| Crystal | System | Method | Remark | Result |
|---|---|---|---|---|
| 2×1-reconstructed Si(100) surface with each dimer atom capped by a single hydrogen atom | reaction Si-H* + Ta(NtBu)(NEt2)3 → Si-Ta(NtBu)(NEt2)2* + HNEt2 (ligand exchange on a hydrogen-ended surface), calculated in a cell of 1.18 square nanometers | r2SCAN+rVV10 | - | μ_after − μ_before for the surface in this step (per cell, outward component, without any gaseous product) 0.56 e Å |
| (0001) face of beta-Si3N4 bearing 6.0 chlorine atoms and 6.0 NH groups per square nanometer | etch step (*N)2(*NH)SiCl + HF(g) + HF(g) → (*N)2SiClF + *NH2 + HF(g) (HF breaking the Si-N back bond (to *NH), with a second HF as the proton's relay), computational cell spanning 1.50 nm² in the surface plane | r2SCAN+rVV10 | the path runs on past a lower adduct | outward dipole difference per cell, μ_final − μ_initial, between the surfaces after and before the step, with any gaseous product desorbed -0.11 e Å |
| low-cristobalite SiO2(101) with 4.9 NH2 per square nanometre | etch step (*O)3Si(NH2) + HF(g) + HF(g) → (*O)2SiF(NH2) + *OH + HF(g) (HF breaking the Si-O back bond, with a second HF as the proton's relay), computational cell spanning 1.63 nm² in the surface plane | r2SCAN+rVV10 | the surface is metastable, as it has a lower form | outward dipole difference per cell, μ_final − μ_initial, between the surfaces after and before the step, with any gaseous product desorbed -0.33 e Å |